Computed values

With AMSET without the carriers' screening of phonons (r²SCAN's bands fitted to HSE06's, with spin-orbit coupling), we obtain for BiAl2S4 (P4/nnc) an electron mobility at 900 K (AMSET) of 1 cm²/(V s), an AMSET-calculated power factor (PF) at 900 K, maximised over electron concentration of 1.0 μW/(cm K²), an n-type Seebeck coefficient S (10¹⁹ cm⁻³, 900 K, AMSET) of -495 uV/K, a maximum figure of merit zT under electron doping at 900 K using an assumed lattice thermal conductivity of 0.09, an electron drift mobility along the second-best axis at T = 900 K from AMSET of 1 cm²/(V s) and a polar optical phonon scattering rate of electrons in the pure crystal at 900 K of 615.0 per ps.
Calculations on Mg2ZnO3 (P-3m1) with AMSET without the carriers' screening of phonons (r²SCAN's bands fitted to HSE06's, with spin-orbit coupling) yield an electron mobility at 900 K (AMSET) of 12 cm²/(V s), an AMSET-calculated power factor (PF) at 900 K, maximised over electron concentration of 2.0 μW/(cm K²), an n-type Seebeck coefficient S (10¹⁹ cm⁻³, 900 K, AMSET) of -271 uV/K, a maximum figure of merit zT under electron doping at 900 K using an assumed lattice thermal conductivity of 0.15, an electron drift mobility along the second-best axis at T = 900 K from AMSET of 12 cm²/(V s) and a polar optical phonon scattering rate of electrons in the pure crystal at 900 K of 401.2 per ps.
Calculations on Zn3Mo2O9 (P2_1/m) with AMSET without the carriers' screening of phonons (r²SCAN's bands fitted to HSE06's, with spin-orbit coupling) yield an electron mobility at 900 K (AMSET) of 0.0 cm²/(V s), an AMSET-calculated power factor (PF) at 900 K, maximised over electron concentration of 0.4 μW/(cm K²), an n-type Seebeck coefficient S (10¹⁹ cm⁻³, 900 K, AMSET) of -586 uV/K, a maximum figure of merit zT under electron doping at 900 K using an assumed lattice thermal conductivity of 0.03, an electron drift mobility along the second-best axis at T = 900 K from AMSET of 0.0 cm²/(V s) and a polar optical phonon scattering rate of electrons in the pure crystal at 900 K of 1802.6 per ps.
Calculations on ZnGaPS (R3m) with AMSET without the carriers' screening of phonons (r²SCAN's bands fitted to HSE06's, with spin-orbit coupling) yield an electron mobility at 900 K (AMSET) of 33 cm²/(V s), an AMSET-calculated power factor (PF) at 900 K, maximised over electron concentration of 40.5 μW/(cm K²), an n-type Seebeck coefficient S (10¹⁹ cm⁻³, 900 K, AMSET) of -443 uV/K, a maximum figure of merit zT under electron doping at 900 K using an assumed lattice thermal conductivity of 1.32, an electron drift mobility along the second-best axis at T = 900 K from AMSET of 29 cm²/(V s) and a polar optical phonon scattering rate of electrons in the pure crystal at 900 K of 114.2 per ps.